Computed values

crystal & space group & theory & remark & result \\
\hline
Fe2CoSn3 & Cmmm & r2SCAN & - & density ρ 7.97 g/cm^3; signed distance to the hull of all other phases (positive above) 167 meV/atom; cohesive energy (E$_{coh}$) 3.89 eV atom⁻¹; density of states at the Fermi level 0.56 per eV per atom \\
HfCo$_{3}$Ni$_{2}$ intermetallic & #191 & PBE & - & heat of formation -0.2 eV atom⁻¹ \\
FeRhSb$_{5}$Se & #1 & r2SCAN+rVV10 & - & mean atomic volume 23 Å^3/atom \\
Ti$_{3}$Pt$_{4}$Sb$_{4}$ (titanium platinum antimonide) & #160 & r2SCAN & the magnetic order is undecided & total magnetic moment per atom 0.1 μ_B/atom \\